P42/nmc tetragonal HfO₂, Be on 3.12% of cation sites, compensating O vacancies on 1.56% of O sites, clamped to the polar phase's (001) plane at -2% biaxial strain, in its own lowest orientation, one quasi-random Hf31BeO63 cell by r2SCAN+rVV10 (remark: the tetragonal cell is distorted, and is tetragonal only on average) => average in-plane normal stress, (σ1 + σ2)/2, tension positive -7.8 GPa
a parallel bilayer of H-WTe2 on GaS in AbbA BcB stacking, sites lettered from the bottom, anions in capitals, strained to a common lattice by rev-vdW-DF2 (remark: not checked against measurements; sensitive to the choice of valence shells) => vdW gap d_vdW (atomic plane to atomic plane) 3.359 Å
amorphous SiO2 with 4.1 F per nm², surface Si atom (bonded to 3 O, and to C of the adsorbate; 3.3 Å below the adsorbate-free surface's top heavy atom) beside reacted CF2 (inserted into a surface Si-O bond), coverage 0.69 per nm² by HSE06 ΔSCF on r2SCAN+rVV10 geometries (remark: its lab check passed, but had no case like this; one small patch, and a learned potential made the glass; the surface is metastable, as it has a lower form; other products may be lower) => Si 2p3/2 BE (vs. E_vac of the adsorbate-free surface, one-point calibration to experiment) 109.05 eV, ΔBE(Si 2p3/2) vs. the substrate peak -0.52 eV
alpha-GaN, manganese–tin complex (Mn_{Ga}–Sn_{Ga}), charge 0, spin 5/2, about C1 symmetry, nucleus: Ga with 4 N at 1.90 to 1.96 Å, 3.14 Å from the atom with the most spin by DFT-HSE06 (remark: the isotropic part lacks core polarization) => isotropic hyperfine parameter a(⁶⁹Ga) 8.14 MHz, ⁶⁹Ga anisotropic hyperfine parameter b (A∥ = a + 2b) 0.58 MHz
Ga/Y co-substituted AlN in the layered hexagonal phase, kept flat, with cation-site fractions of 16.7% and 16.7%, respectively, stress-free, one quasi-random Al32Ga8Y8N48 cell by DFT-PBEsol (remark: not checked against measurements) => unit-cell edge length a 3.418 Å, lattice parameter c 4.412 Å
4-atom Mn cluster on H-terminated Ru(0001), H in fcc sites at full monolayer coverage, lowest form found, unreacted with the surface by RPBE (remark: the same calculation in r2SCAN+rVV10 missed its lab check; a larger cell may hold a lower, longer shape; rests on an intact structure that is metastable against reacting with the surface) => cluster binding energy per atom vs. separated adatoms on the surface (positive = bound) 0.38 eV, E_detach (one atom to an isolated adatom) 0.52 eV, energy released per atom on forming the adsorbed cluster from free gas-phase atoms (positive if exothermic) 2.42 eV, energy to split into supported clusters of 2 and 2 atoms 0.93 eV
amorphous gallium-zinc oxide (1:2 Ga:Zn), O atom (neighbours Ga at 1.89 Å (which has 5 O), Ga at 1.90 Å (3 O), Zn at 1.95 Å (4 O); 2.78 Å from the defect) at an O vacancy (charge +1; the missing O was bonded to 1 Ga and 2 Zn; nearest metals Ga at 1.6 Å, Zn at 1.9 Å, Zn at 2.1 Å, Ga at 2.9 Å and Zn at 3.4 Å) by HSE06 on r2SCAN geometries (remark: not checked against measurements; a learned potential made the glass; this form is never the stable one in HSE06) => ¹⁷O isotropic hyperfine coupling constant -60.0 MHz, smallest-magnitude ¹⁷O A-tensor principal component -50.1 MHz, ¹⁷O hyperfine coupling Ayy (intermediate-magnitude principal value) -50.6 MHz, principal ¹⁷O HFCC (largest in magnitude) -79.4 MHz
gas-phase ligand exchange between MoHCl₄ and BH₃ to form MoH₂Cl₃ and BH₂Cl by r2SCAN-D4//ωB97X-D3(BJ) (remark: not checked against measurements) => enthalpy of reaction at 298 K -36.9 kJ/mol
Si(100)-(2×1), with one NH2 and one H on each dimer, and every NH2 on the same side of the row, recoil ejection of Si from the surface, kick along the outward normal to the Si atom, which has 4 Si-Si bonds to the surface and lies 3.49 Å below the highest atom, 1.18 nm² cell at 0 K, one trajectory after a recoil of 13.48 eV by r2SCAN molecular dynamics => peak restoring force on Si 6.02 eV/Å, vertical rise Δz of Si at maximum force 0.80 Å, polar emission angle as the Si comes clear of the surface 21 degrees, parallel kinetic energy E∥ of Si on clearing the surface 0.21 eV, lattice kinetic energy as the departing Si atom clears the slab 1.56 eV, max atomic displacement (slab atoms, at the time of Si escape) 2.84 Å
bare amorphous HfO2, surface O atom (bonded to H and 2 Hf; 0.5 Å below the adsorbate-free surface's top heavy atom) beside reacted HCl (split into Cl (on Hf) and H (on O)), coverage 0.84 per nm² by r2SCAN ΔSCF on r2SCAN+rVV10 geometries (remark: its lab check passed, but had no case like this; one small patch, and a learned potential made the glass; other products may be lower) => O 1s BE (vs. E_vac of the adsorbate-free surface, one-point calibration to experiment) 537.23 eV, ΔBE(O 1s) vs. the substrate peak 1.63 eV, O 1s CLS in the initial-state approximation, relative to the substrate peak 0.51 eV, final-state contribution to the O 1s core-level shift relative to the substrate peak 1.12 eV
amorphous indium-gallium oxide (1:5 In:Ga), Ga atom (bonded to 4 O and 1 H; to 4 O without the defect; 1.94 Å from the defect) at an O vacancy with one H 4.1 Å away (charge +1; as H on metal; the missing O was bonded to 3 Ga; the metals nearest to the vacant site are Ga at 2.2 Å, Ga at 2.6 Å, Ga at 2.9 Å, Ga at 3.1 Å and Ga at 3.1 Å) by LAK on r2SCAN geometries (remark: such values missed their lab check; a learned potential made the glass) => ⁷¹Ga NMR quadrupolar coupling parameter C_Q -20.8 MHz
TaN (space group P6̄2m), palladium substituting for nitrogen by DFT-r2SCAN => partial charge on palladium from Bader analysis -1.16 e, magnetic moment on the Pd atom 0 μ_B, relaxation volume ΔV_rel 14.8 Å^3, nearest Pd–Ta separation 2.26 Å, nearest Pd–N separation 2.79 Å
a 6-layer stack of WSe2 in AbA CaC BcB CaC AbA BcB stacking, sites lettered from the bottom, anions in capitals by HSE06 on r2SCAN+rVV10 geometries (remark: not checked against measurements) => proportion of the valence-band-edge state localised in layer 6 from the bottom 12 %, CBM at 0.56 of Γ→K vs. vacuum (top surface) -3.707 eV, contribution of layer 1 from the bottom to the conduction band minimum 5 %, contribution of layer 2 from the bottom to the conduction band minimum 21 %, contribution of layer 3 from the bottom to the conduction band minimum 38 %, contribution of layer 4 from the bottom to the conduction band minimum 25 %
non-crystalline In–Ga–Zn oxide with [In]:[Ga]:[Zn] = 2:1:3, Zn atom (bonded to 3 O at 1.89 to 1.93 Å), defect-free, quenched sample 7 by LAK on r2SCAN geometries (remark: such values missed their lab check; a learned potential made the glass) => ⁶⁷Zn NMR quadrupolar coupling parameter C_Q 53.0 MHz
SiH3CH3 adsorbed on Si-terminated TaSi2(10-12) precovered with 3.9 N(CH3)2 per nm², 1.53 nm² cell by r2SCAN+rVV10//rev-vdW-DF2 (remark: the same calculation in rev-vdW-DF2 missed its lab check on clean surfaces; an adsorbed state may be short-lived) => adsorption energy E_ads (negative = bound) -0.28 eV
Ga₂O₃ (amorphous), O atom (bonded to 4 Ga; 3.87 Å from the defect) at an O vacancy (charge +2; the missing O was bonded to 3 Ga; nearest metals Ga at 1.6 Å, Ga at 2.1 Å, Ga at 2.2 Å, Ga at 3.1 Å and Ga at 3.3 Å) by DFT-r2SCAN (remark: not checked against measurements; a learned potential made the glass; includes a lasting rearrangement of the glass; without the cell's charged background, about 0.2 eV higher per unit of positive charge; with the core hole its sign may differ) => O 1s binding energy shift in the initial-state approximation, relative to the O mean in the pristine film 0.32 eV, initial-state contribution to the O 1s binding energy shift, referenced to the same atom with no defect present -0.34 eV